Q: What does RPBE//rev-vdW-DF2 give for CH<sub>3</sub>NHCH<sub>2</sub> on Ru(10-11) (remark: the same calculation in rev-vdW-DF2 missed its lab check)?
A: The energy of formation from CH<sub>4</sub>(g), NH<sub>3</sub>(g) and H<sub>2</sub>(g) is 1.92 eV.

Task: estimate the RPBE//rev-vdW-DF2 result for Rh(CH2CHCH)(CO)2 adsorbed on Al/Rh-terminated RhAl(110) (remark: the same calculation in rev-vdW-DF2 missed its lab check).
Answer: formation energy relative to Rh(s), CH<sub>4</sub>(g), H<sub>2</sub>O(g) and H<sub>2</sub>(g) 6.88 eV